Computed values

FSe2Y in #4 by r2SCAN+rVV10 => ΔH_f -2.38 eV atom⁻¹
BHfO5Rh in #9 by r²SCAN => ΔH_f -2.44 eV atom⁻¹
Ba5GeN2 in #59 by r2SCAN+rVV10 => ΔH_f -0.62 eV atom⁻¹
Sr2Ag2O3 in Cc by r²SCAN => ΔH_f -1.68 eV atom⁻¹
Cr7N in #129 by r²SCAN => ΔH_f -0.21 eV atom⁻¹
Ba2MgO3 in #15 by r²SCAN => ΔH_f -2.80 eV atom⁻¹
AuMoN in P4/nmm by r²SCAN => ΔH_f -0.07 eV atom⁻¹
FeMn3 in #166 by r²SCAN => ΔH_f 0.13 eV atom⁻¹
CaAu5 in F-43m by r²SCAN => ΔH_f -0.44 eV atom⁻¹
La2Te5Yb2 in #62 by r2SCAN+rVV10 => ΔH_f -1.84 eV atom⁻¹
Co4Cu3O7 in #156 by r2SCAN+U => ΔH_f -1.05 eV atom⁻¹
Fe2NiO6Si in #67 by r2SCAN+U => ΔH_f -1.89 eV atom⁻¹
Li3Te2 in #5 by r²SCAN => ΔH_f -1.04 eV atom⁻¹
B3Ta5 in #140 by r²SCAN => ΔH_f -0.58 eV atom⁻¹
Ba2NiAlN3 in P-1 by r²SCAN => ΔH_f -0.71 eV atom⁻¹
N6TaTi2V in #99 by r²SCAN => ΔH_f -1.24 eV atom⁻¹
O4SSr2W in #2 by r²SCAN => ΔH_f -2.72 eV atom⁻¹
AlNiZn2 in #6 by r²SCAN => ΔH_f -0.31 eV atom⁻¹
InSi2SrTi in #131 by r²SCAN => ΔH_f -0.38 eV atom⁻¹
2H-NbS2 in #194 by r2SCAN+rVV10 => ΔH_f -1.23 eV atom⁻¹; vs lab value: NbS2 (phase not stated): formation enthalpy -356 kJ/mol (298.15 K)
Cu2O6SeSi in #14 by HSE06+D3 => ΔH_f -1.36 eV atom⁻¹
Y4GaN5 in P2/m by r²SCAN => ΔH_f -1.58 eV atom⁻¹
Cr4GaGeC2 in P-6m2 by r²SCAN => ΔH_f -0.07 eV atom⁻¹
CoPd2ZrO6 in P1 by r2SCAN+U => ΔH_f -1.68 eV atom⁻¹